DFT results

Q: What does r2SCAN+U give for Mn₉O₁₀ (Cm, #8)?
A: The net spin moment is 0.00 Bohr magnetons per atom.

Task: estimate the HSE result for Rb₃As₇ (Cm, #8).
Answer: computed energy band gap 2.05 eV

Task: estimate the GGA-PBE result for rubidium tetrafluoroberyllate (Rb₂BeF₄) (Fd3̄m, #227).
Answer: net spin moment 0.00 Bohr magnetons per atom

Q: What does r²SCAN give for ZrNbSi (I4/mmm, #139)?
A: The net spin moment is 0.00 Bohr magnetons per atom.